Computed values

Calculations on the elementary step SiF<sub>4</sub>* + * → SiF<sub>3</sub>* + F* on Mo(110) with rev-vdW-DF2 (remark: this method missed its lab check; the saddle is mainly another motion than the bond's breaking) yield an activation energy from the adsorbed reactant of 0.16 eV and an energy of the activated complex relative to the reactant in the gas phase of -0.06 eV.
Calculations on the reaction Ru(C6H6)(chd)* → Ru(cyclo[CH2CHCHCHCHCH])(C6H6)* + H* on Ru(0001) precovered with 5.0 O per nm² (1.59 nm² cell, chd: 1,3-cyclohexadiene) with optB88-vdW//rev-vdW-DF2 (remark: the same calculation in rev-vdW-DF2 missed its lab check on clean surfaces' barriers) yield an activation energy from the adsorbed reactant of 1.31 eV and a change in transition-state energy from the clean surface, with both energies relative to the gas of 0.23 eV.